DFT results

We ran HSE06 ΔSCF on r²SCAN geometries on an O–Zr defect pair (O_i–Zr_Ga) in β-Ga2O3 (C2/m, #12) (charge +1, on the Ga site with 6 O at 1.94 to 2.07 Å and the O site with 3 Ga at 1.84 to 1.94 Å, atom: Ga with 5 O at 1.82 to 2.05 Å, 2.1 Å from the defect) (remark: such values missed their lab check, which had only other elements) and found that its Ga 2p XPS chemical shift vs. the equivalent site in the defect-free crystal is 0.82 eV and its Ga 2p core-level binding energy shift relative to the average over Ga sites in the perfect crystal is 0.86 eV. We ran HSE06 on r²SCAN geometries on an O atom (bonded to 1 In, 1 Ga and 2 Zn; 3.23 Å from the defect) at interstitial H (charge -1; as H on metal; nearest metals Zn at 1.6 Å, In at 2.2 Å, Zn at 2.6 Å, Ga at 2.7 Å and Ga at 3.1 Å) in amorphous In-Ga-Zn oxide (In:Ga:Zn = 1:3:6) (remark: such values missed their lab check; a learned potential made the glass; usually not the lowest form at this charge; includes a lasting rearrangement of the glass; the sign means little, as η is near 1) and found that its NQCC C_Q for ¹⁷O is 2.36 MHz. We ran DD-RSH-CAM on a Pt-on-Ta substitution (Pt_Ta) in LiNbO3-type LiTaO3 (remark: spin-orbit coupling matters here, and is left out; less sure for a partly filled d or f shell; a charge may not be stable) and found that its charge-state transition level (+2/+1) referenced to the VBM is 2.19 eV, its charge-state transition level (+2/+1) under the CBM is 4.35 eV, its charge-state transition level (+1/0) referenced to the VBM is 2.25 eV, its charge-state transition level (+1/0) under the CBM is 4.29 eV, its charge-state transition level (0/−1) referenced to the VBM is 2.37 eV and its charge-state transition level (0/−1) under the CBM is 4.17 eV. We ran PBE0-D3(BJ) on r²SCAN+rVV10 geometries on the reaction As-Se + NH3 → As-NH2 + H-Se of one molecule with one As-Se bond in amorphous As2Se3 (at one 2.42 Å bond picked as typical, with the attacked As bonded to 3 Se, and the leaving Se to 2 As at an angle of 100° to the bond) (remark: the same calculation in r2SCAN+rVV10 missed its lab check on reaction energies; a learned potential made the glass) and found that its ΔEr with respect to the isolated gas molecule and the empty glass host (exothermic if < 0) is 1.09 eV. When a H–F defect pair (H_i–F_O) in α-Al2O3 (net spin 1 μB at charge +1 and 0 μB at charge 0) is calculated with HISS (remark: one charge is never the lowest (negative U); this method missed its lab check), the charge-state transition level (+1/0) referenced to the VBM is 4.64 eV and the charge-state transition level (+1/0) under the CBM is 4.81 eV. We ran r²SCAN+rVV10 on the etch step (*Si)SiF3 + Br(g) → *Si• + SiBrF3(g) (Br• breaking the last Si-Si back bond; once the site has reacted with 2 F2) on Si(111) whose top-layer Si atoms each carry one F (1.15 nm² cell) (remark: this method missed its lab check on barriers; an adsorbed atom starts beneath the surface; semilocal DFT tends to lower or remove radicals' barriers; without the halogen atom's spin-orbit coupling) and found that its transition-state energy relative to the separated reactants is 0.14 eV. We ran PBEsol on r²SCAN+rVV10 geometries on a nonpolar o-phase (Pbcn) ZrO2 (010) film with 6 layers of metal ions and vacuum on both sides (indexed on a 5.0 × 5.6 × 5.2 Å cell, with 1 H2O taken up on each face per 26 Å² cell) (remark: not checked against measurements; the Pbcn crystal isn't quite a minimum; it may have no barrier to the lower form; sensitive to the arrangement of H; only metastable) and found that its size of the vacuum-level shift from one face to the other is 0.01 eV. We ran r²SCAN on an O atom (bonded to 2 In and 2 Zn; 2.90 Å from the defect) at an O vacancy holding one H (charge -1; as H on metal; the missing O was bonded to 4 Zn; nearest metals Zn at 1.6 Å, Zn at 1.6 Å, Zn at 1.8 Å, Zn at 2.1 Å and Zn at 3.3 Å) in indium zinc oxide (amorphous, 1 In per 2 Zn) (remark: such values missed their lab check; a learned potential made the glass; it may ionize in a larger cell; metals trap two of the electrons, and in HSE06 such forms are almost never as stable as charge +1) and found that its NQCC C_Q for ¹⁷O is -1.66 MHz and its electric-field-gradient (EFG) asymmetry η is 0.72. When the reaction 3 Pt(s) + AlH3(N(CH3)3)(g) → Pt3Al(s) + 1/2 N2(g) + 3 CH4(g) is calculated with rev-vdW-DF2 (remark: this method missed its lab check, putting depositions too far uphill), the electronic contribution to the reaction energy is -4.55 eV, the ΔG at 200 °C with each gas at 1 bar is -6.16 eV, the ΔG at 300 °C with each gas at 1 bar is -6.50 eV and the ΔG at 400 °C with each gas at 1 bar is -6.83 eV. When the reaction Si-Si + HCl → Si-Cl + H-Si of one molecule with one Si-Si bond in a-SiOₓ (x = 1.75, Si40O70 model) (mean over 3 typical bonds) is calculated with r²SCAN on r²SCAN+rVV10 geometries (remark: the same calculation in r2SCAN+rVV10 missed its lab check on reaction energies; the glass is a bond-switching model; many such bonds gave no path), the ΔEr with respect to the isolated gas molecule and the empty glass host (exothermic if < 0) is 0.47 eV. When an O atom (bonded to 3 Ga; 3.47 Å from the defect) at interstitial H (charge -1; as H on metal; nearest metals In at 1.8 Å, In at 2.0 Å, Ga at 2.8 Å, Ga at 2.8 Å and In at 3.2 Å) in amorphous In-Ga oxide (In:Ga = 1:5) is calculated with r²SCAN (remark: such values missed their lab check; a learned potential made the glass; usually not the lowest form at this charge; includes a lasting rearrangement of the glass), the NQCC C_Q for ¹⁷O is 6.29 MHz and the electric-field-gradient (EFG) asymmetry η is 0.09. When a H–Be defect pair (H_i–Be_C) in C (Fd-3m, #227) (charge -1, atom: Be with 1 H at 1.22 Å and 4 C at 1.59 to 1.87 Å, part of the defect) is calculated with PBEsol ΔSCF on r²SCAN geometries (remark: such values missed their lab check, which had only other elements; one k-point can split like atoms by about 0.3 eV), the ΔEB(Be 1s) relative to Be_C (q = -2) is 2.60 eV.